Simulation summary

With DFT (PBE), we obtain for a 2D sheet of AgInI<sub>2</sub> (-0.8% uniaxial strain along a shortest lattice vector) an electron affinity χ of 3.44 eV.